Calculated properties

Crystal & Symmetry & Case & Functional & Computed band gap [eV] \\
\hline
Ti2Mo8AlNi & P-1 & - & HISS+SOC & 0.00 \\
Cr$_{2}$Ir & Fd$\bar{3}$m, no. 227 & - & DFT-PBEsol & 0.00 \\
Hg$_{7}$Ag$_{2}$ & P$\bar{3}$1m, no. 162 & same cell size and shape as Au$_{7}$Ag$_{2}$ & DFT-PBEsol & 0.00 \\
Sn2VMo2S10 & P-3m1 & - & optB86b-vdW & 0.00 \\